Computed values

Compound & Case & Method & Remark & Smallest-magnitude principal value of the ¹¹⁹Sn hyperfine tensor [MHz] & A(¹¹⁹Sn) principal value (middle in magnitude) [MHz] & A(¹¹⁹Sn) principal value (largest in magnitude) [MHz] \\
\hline
cassiterite (SnO$_{2}$) & Cd-on-Sn substitution, charge -1, spin 1/2, about C2h symmetry, nucleus: Sn with 6 O at 2.06 to 2.07 Å, 4.21 Å from the atom with the most spin, mean of 4 alike & HSE & the isotropic part lacks core polarization & 17.1 & 17.5 & 17.9 \\